DFT results

Task: estimate the r²SCAN result for Fe₄MnPdPt₂ (#47).
Answer: near-Fermi-level density of states (DOS, window half-width ≈ 0.2 eV) 0.457 states/eV per atom, spin polarization near the Fermi level -31.23 % and highest spin magnetic moment among all atomic sites 3.805 Bohr magnetons

Task: estimate the HSE06 result for Mg3Y4Co2 (P2/m) (-0.75% uniaxial strain along [100]).
Answer: near-Fermi-level density of states (DOS, window half-width ≈ 0.2 eV) 0.561 states/eV per atom

Q: What does HSE06 give for Nb₂PdTe₆ (#12)?
A: The near-Fermi-level density of states (DOS, window half-width ≈ 0.2 eV) is 0.215 states/eV per atom.

Task: estimate the r²SCAN+rVV10 result for AsSc₄SnTe₂ (#10) (lattice parameters set to Sc₄GeAsTe₂ values).
Answer: near-Fermi-level density of states (DOS, window half-width ≈ 0.2 eV) 0.325 states/eV per atom

Task: estimate the HSE06 result for Br₃CsTa (#194) (remark: doubtful: the k-mesh, or the interpolation on it, may be too coarse).
Answer: near-Fermi-level density of states (DOS, window half-width ≈ 0.2 eV) 0.136 states/eV per atom

Task: estimate the r²SCAN result for S₂Se₂SnTi (#8) (-2.4% [010] uniaxial strain, lateral dimensions fixed).
Answer: near-Fermi-level density of states (DOS, window half-width ≈ 0.2 eV) 0.180 states/eV per atom

Q: What does PBEsol give for AgAuNi₂Sn₄ (#10)?
A: The near-Fermi-level density of states (DOS, window half-width ≈ 0.2 eV) is 0.443 states/eV per atom, the isotropic shear modulus μ (Hill approximation) is 38.72 GPa, the Young's modulus (Voigt–Reuss–Hill average) is 103.6 GPa, the isotropic Poisson ratio (VRH) is 0.337, the polycrystalline longitudinal sound velocity is 4.037 km/s and the transverse elastic wave velocity in the polycrystal is 2.001 km/s.

Task: estimate the HSE06 result for LaMgBi2 (I4/mmm) (remark: doubtful).
Answer: near-Fermi-level density of states (DOS, window half-width ≈ 0.2 eV) 0.385 states/eV per atom

Task: estimate the PBEsol result for Fe₅MnPdPt (#38).
Answer: near-Fermi-level density of states (DOS, window half-width ≈ 0.2 eV) 0.839 states/eV per atom, spin polarization near the Fermi level -38.05 % and highest spin magnetic moment among all atomic sites 3.232 Bohr magnetons

Task: estimate the SCAN result for Pd₂Ti (#139) (at 10 GPa).
Answer: near-Fermi-level density of states (DOS, window half-width ≈ 0.2 eV) 0.622 states/eV per atom and average electron speed at the Fermi level 3.498 10⁵ m/s

Task: estimate the HSE06 result for IrLaLu₅Te₂ (#38).
Answer: near-Fermi-level density of states (DOS, window half-width ≈ 0.2 eV) 0.639 states/eV per atom

Task: estimate the r²SCAN+rVV10 result for CGe₃Si₂ (#156) ([112̄0]–[0001] shear strain: +1.5%).
Answer: near-Fermi-level density of states (DOS, window half-width ≈ 0.2 eV) 0.097 states/eV per atom

Task: estimate the LDA result for CSi₄Sn (#44) ((001) biaxial strain, ε_∥ = -3.6%, ε_⊥ = 0).
Answer: near-Fermi-level density of states (DOS, window half-width ≈ 0.2 eV) 0.192 states/eV per atom, total energy per atom referenced to zero strain 36.34 meV per atom and average of the two in-plane principal stresses (tension taken as positive) -9.995 GPa

Q: What does vdW-DF2 give for CNb₂ (#164)?
A: The near-Fermi-level density of states (DOS, window half-width ≈ 0.2 eV) is 0.423 states/eV per atom and the average electron speed at the Fermi level is 2.928 10⁵ m/s.

Q: What does r²SCAN+D4 give for GaIn₂P₃ (#71)?
A: The near-Fermi-level density of states (DOS, window half-width ≈ 0.2 eV) is 0.514 states/eV per atom.

Q: What does LDA give for Se₃Ti₂ (#166) (+2% [112̄0] uniaxial strain, lateral dimensions fixed)?
A: The near-Fermi-level density of states (DOS, window half-width ≈ 0.2 eV) is 0.868 states/eV per atom.

Q: What does r²SCAN give for AgS₂Te (#31) (biaxial ε_∥ = +2%, (010) plane) (remark: doubtful: the average over energy may be far from the value at the Fermi level itself, and can even change the other way)?
A: The near-Fermi-level density of states (DOS, window half-width ≈ 0.2 eV) is 0.174 states/eV per atom.

Q: What does PBEsol give for Au₃PbSr (#129) (lattice parameters set to SrAu₃Ge values)?
A: The near-Fermi-level density of states (DOS, window half-width ≈ 0.2 eV) is 0.423 states/eV per atom.

Q: What does PBEsol give for AlIrMgRh (#216) (biaxial ε_∥ = +1%, (001) plane)?
A: The near-Fermi-level density of states (DOS, window half-width ≈ 0.2 eV) is 0.267 states/eV per atom, the average electron speed at the Fermi level is 9.224 10⁵ m/s, the total energy per atom referenced to zero strain is 2.836 meV per atom and the average of the two in-plane principal stresses (tension taken as positive) is 3.372 GPa.

Q: What does PBEsol give for Ag₂CuNiSn₄ (#12)?
A: The near-Fermi-level density of states (DOS, window half-width ≈ 0.2 eV) is 0.353 states/eV per atom, the isotropic shear modulus μ (Hill approximation) is 35.26 GPa, the Young's modulus (Voigt–Reuss–Hill average) is 93.34 GPa, the isotropic Poisson ratio (VRH) is 0.324, the polycrystalline longitudinal sound velocity is 3.984 km/s and the transverse elastic wave velocity in the polycrystal is 2.034 km/s.

Q: What does HSE06 give for Al₃BN₂P₂ (#156)?
A: The near-Fermi-level density of states (DOS, window half-width ≈ 0.2 eV) is 0.057 states/eV per atom.

Q: What does BEEF-vdW give for TaRh2 (Immm)?
A: The near-Fermi-level density of states (DOS, window half-width ≈ 0.2 eV) is 1.128 states/eV per atom and the average electron speed at the Fermi level is 3.014 10⁵ m/s.

Q: What does MS2 give for Ir₃Ru (#221) (lattice parameters set to FeIr₃ values)?
A: The near-Fermi-level density of states (DOS, window half-width ≈ 0.2 eV) is 0.864 states/eV per atom.

Q: What does r²SCAN+D3(BJ) give for TiSe2 (R-3m)?
A: The near-Fermi-level density of states (DOS, window half-width ≈ 0.2 eV) is 0.229 states/eV per atom and the average electron speed at the Fermi level is 3.279 10⁵ m/s.